The initial uptake of tricarbonyl(trimethylenemethane)ruthenium after the inhibitor butanal (100 Pa; a full layer wherever it stays) on amorphous Si3N4 with 4.3 NH2 and 4.3 NH per nm² versus amorphous SiO2 with 4.1 OH per nm² (precursor at 10 Pa) was studied in transition-state theory on rev-vdW-DF2//r²SCAN+rVV10 (no better than guessing on published processes) (remark: this method missed its lab check on sticking probabilities; first steps on ideal surfaces, not a film's selectivity; one patch of a glass that a learned potential made; the limits are for a further step that takes 1 s or no time; the reference surface relaxed to a lower form; the slab has a lower form; this approach missed its lab check on selectivity), where its lower-bound log₁₀ uptake-rate ratio, Si3N4/SiO2, at 150 °C equals -6.4, its lower-bound log₁₀ uptake-rate ratio, Si3N4/SiO2, at 250 °C equals -6.5, its lower-bound log₁₀ uptake-rate ratio, Si3N4/SiO2, at 350 °C equals -5.2, its upper limit of the common logarithm of the ratio of the uptake rate on Si3N4 to that on SiO2 at 150 °C equals -1.2, its upper limit of the common logarithm of the ratio of the uptake rate on Si3N4 to that on SiO2 at 250 °C equals 1.4 and its upper limit of the common logarithm of the ratio of the uptake rate on Si3N4 to that on SiO2 at 350 °C equals 3.4.